Simulation summary

The (001) surface of SrCaSiO4 (P21/c) was studied in band alignment in G0W0 (on r2SCAN's bands) (remark: about 1.5 eV more on a face of like energy), where its ionisation potential of the most stable crystal face from one-shot GW equals 6.61 eV and its electron affinity χ of the lowest-energy surface from G_0W_0 equals -1.11 eV. Within band alignment in G0W0 (on r2SCAN's bands), the (11-20) surface of RaBON (R-3c) (remark: about 2.1 eV more on a face of like energy; the crystal distorts in a learned potential) is found to have an ionisation potential of the most stable crystal face from one-shot GW of 2.98 eV and a G0W0 electron affinity of -1.22 eV. the (001) Ca6Br2O12 surface (P-1) was studied in band alignment in G0W0 (on r2SCAN's bands), where its ionisation potential of the most stable crystal face from one-shot GW equals 7.12 eV and its electron affinity χ of the lowest-energy surface from G_0W_0 equals 2.67 eV. Within band alignment in G0W0 (on r2SCAN's bands), the (001) NaGeSiN3 surface (P21) is found to have an ionisation potential of the most stable crystal face from one-shot GW of 6.04 eV and an electron affinity χ of the lowest-energy surface from G_0W_0 of 0.49 eV.